With r2SCAN, without spin-orbit coupling, over all directions, we obtain for CdGeN₂ (Pna2₁) a mean electron effective mass of 0.16 m_e.

Calculations on cubic CdS(111)A on top of monoclinic Bi₂Se₃O₁₀(100) with r2SCAN+rVV10 yield a work of separation of 0.742 J/m², a shortest distance across of 2.28 Å and an interface dipole of -1.21 eV.

With r2SCAN+rVV10, we obtain for hexagonal Nb₂AlC(101̄0) on top of cubic LiF(100) (remark: this method failed a lab check: work of separation) a work of separation of 0.278 J/m².

Calculations on rhombohedral Ga₂O₃(0001) on top of rhombohedral MgTiO₃(0001) with r2SCAN+rVV10 yield a work of separation of 2.62 J/m², a shortest distance across of 2.09 Å and an interface dipole of 2.01 eV.

With r2SCAN+rVV10 with HSE06 band edges, we obtain for a tetragonal BaSe₃(100)/rhombohedral B(101̄1) heterostructure, lattice match 2 a valence offset (film less substrate) of -0.539 eV and a conduction offset (film less substrate) of -0.734 eV.

With r2SCAN+rVV10, we obtain for P42/mnm MoO2(100) on Pnma Cr3C2(001) a work of separation of 3.09 J/m², a shortest distance across of 1.77 Å and a contact potential of 1.48 eV.

With r2SCAN+rVV10 with HSE06 band edges, we obtain for a tetragonal AlInP₂(100) [zincblende (110)]/orthorhombic BaTiO₃(010) heterostructure a valence offset (film less substrate) of 3.35 eV and a conduction offset (film less substrate) of 2.03 eV.

With r2SCAN+rVV10, we obtain for cubic NbN(100) on top of cubic Cu₃VSe₄(110) (remark: this method failed a lab check: work of separation) a work of separation of 0.923 J/m².

Calculations on an Ag(111) coating on PbF₂(111) with r2SCAN+rVV10 (remark: this method failed a lab check: a work of adhesion's change between two substrates) yield a work of separation of 0.560 J/m², a work of adhesion (at most twice the metal's surface energy) of 0.557 J/m² and a contact angle of 123 degrees.

Calculations on monolayer PbI2 on Bi(0001) with r2SCAN+rVV10 yield a unrelaxed work of separation of 0.241 J/m², a spacing of 3.16 Å, a work function of the contact of 4.16 eV and a change of vacuum level on adding the sheet of -0.107 eV.

With r2SCAN+rVV10, we obtain for a Rh(001) coating on CaWO₄(112) a spacing of 1.40 Å.

With r2SCAN+rVV10 with HSE06 band edges, we obtain for P-62m Pd2Si(10-10) on I41/a BaAu2O4(100) (remark: this method failed a lab check: a barrier's change between two metals on one substrate) an electron barrier of 0.803 eV and a hole barrier of 2.20 eV.